Crystal; Theory; Remark; Thermodynamic threshold (T = 0 K) [eV]
gas-phase ion-pair formation e⁻ + InMe3(NH3) → InMe2(NH3)⁺ + CH3⁻ + e⁻; ωB97M-V//ωB97X-D3(BJ); not checked against measurements; 7.83
reaction PO(OH)(g) + e⁻ → P(OH)⁺(g) + O(g) + 2e⁻; ωB97M-V//ωB97X-D3(BJ); not checked against measurements; 15.49